Task: estimate the optB88-vdW//rev-vdW-DF2 result for CH2 adsorbed on Mo(110) already carrying 6.2 Br adatoms per square nanometre (1.12 nm² cell) (remark: the same calculation in rev-vdW-DF2 missed its lab check on clean surfaces).
Answer: ΔE_form (ref. CH4(g) and H2(g)) 0.41 eV and coverage-induced change in adsorption energy from the clean surface (positive if weaker) 0.10 eV